Relaxed structures from a DFT study of CH3 on Se's site in free-standing monolayer 2H-MoSe2

They can include metastable forms and reference structures, such as a clean host or a free molecule. Learned potentials proposed many of the starting structures, and made any amorphous part.

A slab (CH3Mo36Se71, charge -2, net moment 1 μB), relaxed in rev-vdW-DF2:
111
Lattice="19.8217 0 0 -9.9108 17.1661 0 0 0 19" pbc="T T F"
Se -0.003 1.937 7.245
Se 3.344 1.897 7.243
Se 6.62 1.903 7.312
Se 9.918 1.904 7.336
Se 13.225 1.897 7.348
Se 1.656 4.805 7.267
Se 4.965 4.776 7.3
Se 8.267 4.77 7.327
Se 11.572 4.769 7.349
Se -0.011 7.618 7.34
Se 3.306 7.649 7.317
Se 6.611 7.642 7.332
Se 9.917 7.639 7.346
Se 1.648 10.495 7.342
Se 4.96 10.505 7.347
Se -3.307 13.347 7.346
Se 0.001 13.349 7.342
Se -6.617 13.365 7.347
Se -4.97 16.205 7.326
Se -1.65 16.205 7.331
Se 1.659 16.208 7.347
Se 16.556 1.909 7.417
Se -1.657 4.691 7.412
Se 14.879 4.767 7.361
Se -3.294 7.617 7.358
Se 13.224 7.633 7.358
Se -4.954 10.491 7.355
Se -1.654 10.485 7.351
Se 8.261 10.505 7.358
Se 11.566 10.5 7.359
Se 3.31 13.359 7.356
Se 6.611 13.373 7.358
Se 9.904 13.365 7.371
Se 4.98 16.221 7.368
Se -8.355 16.255 7.42
Se 8.319 16.258 7.448
Mo 1.68 2.848 8.833
Mo 3.309 0.038 8.981
Mo 6.603 0 8.992
Mo 4.955 2.859 8.963
Mo 8.255 2.859 8.997
Mo 11.564 2.852 9.015
Mo 14.837 2.87 9.035
Mo 0.022 5.71 9.002
Mo 3.309 5.729 8.965
Mo 6.61 5.724 8.989
Mo 9.908 5.725 9.01
Mo 13.219 5.723 9.026
Mo 16.504 5.728 9.045
Mo -4.942 8.586 9.029
Mo -1.647 8.58 9.024
Mo 1.651 8.579 9.003
Mo 4.952 8.585 9.004
Mo 8.259 8.584 9.015
Mo 11.566 8.587 9.024
Mo -3.301 11.445 9.023
Mo -0.002 11.447 9.017
Mo 3.3 11.444 9.017
Mo 9.914 11.449 9.034
Mo -6.599 11.458 9.027
Mo 6.602 11.46 9.028
Mo -4.957 14.309 9.014
Mo -1.65 14.303 9.011
Mo 1.646 14.303 9.018
Mo 4.956 14.309 9.038
Mo 11.564 14.278 9.041
Mo -0.004 17.163 9.008
Mo 3.302 17.161 9.029
Mo -0.04 0.254 9.12
Mo -1.529 2.717 9.122
Mo 8.251 14.277 9.055
Mo 6.597 17.162 9.071
Se 3.24 1.936 10.63
Se 1.664 4.696 10.613
Se 4.947 4.761 10.64
Se 6.584 1.91 10.658
Se 9.898 1.906 10.676
Se 13.197 1.9 10.703
Se 16.466 1.913 10.719
Se -1.631 4.738 10.688
Se 8.248 4.765 10.67
Se 11.555 4.766 10.684
Se 14.861 4.77 10.711
Se -3.292 7.634 10.709
Se 0.013 7.606 10.68
Se 3.299 7.609 10.666
Se 6.599 7.621 10.673
Se 9.908 7.628 10.687
Se 13.218 7.632 10.695
Se -4.949 10.496 10.697
Se -1.647 10.49 10.694
Se 1.649 10.48 10.682
Se 4.95 10.483 10.686
Se 8.255 10.487 10.695
Se 11.57 10.493 10.698
Se 3.293 13.347 10.693
Se 6.592 13.349 10.725
Se 9.915 13.349 10.719
Se -6.592 13.362 10.708
Se -3.303 13.36 10.688
Se -0.005 13.352 10.689
Se -8.259 16.244 10.682
Se -4.973 16.238 10.663
Se -1.665 16.218 10.674
Se 1.638 16.209 10.689
Se 4.943 16.208 10.724
Se 8.265 16.211 10.733
H 0.411 1.133 10.939
C -0.435 1.878 10.943
H 0.121 2.755 11.297
H 18.723 1.532 11.757
